Computed values

Q: What does DFT (r2SCAN) give for C replacing Si at the Σ5 (310) symmetric tilt boundary about [001] in fluorite-structured NiSi2 (areal solute density 1/0.92 nm⁻²) (remark: not checked against measurements)?
A: The min E_seg vs. substitutional solute in bulk NiSi2 (E_seg < 0: segregation favored) is -2.12 eV.

Task: estimate the RPBE result for S substituting for Ni at the metastable form of the coincidence interface of Si-terminated NiSi2(111) with N-terminated TiN(111) (one solute atom per 0.88 nm², matched at 7:12 surface cells, rotated by 10.9°, TiN strained by -2.8% and -2.8%) (remark: not checked against measurements; an idealized interface, with no sites tried inside the TiN; the clean interface may be only metastable).
Answer: min E_seg vs. substitutional solute in bulk NiSi2 (E_seg < 0: segregation favored) -2.93 eV